- bare Ru(0001) as against amorphous HfO₂ with 6.7 × 10¹⁴ OH/cm², initial uptake of (2,4-dimethylpentadienyl)(ethylcyclopentadienyl)ruthenium with no inhibitor, gas-phase precursor at a pressure of 10 Pa: transition-state theory on rev-vdW-DF2//r²SCAN+rVV10 (no better than guessing on published processes) (remark: this method missed its lab check on sticking probabilities; first steps on ideal surfaces, not a film's selectivity; one patch of a glass that a learned potential made; this approach missed its lab check on selectivity; uptake on Ru(0001) may be too high) log10 uptake rate on Ru(0001) minus log10 uptake rate on HfO₂ at 150 °C 8.8, log10 uptake rate on Ru(0001) minus log10 uptake rate on HfO₂ at 250 °C 8.3, log10 uptake rate on Ru(0001) minus log10 uptake rate on HfO₂ at 350 °C 7.9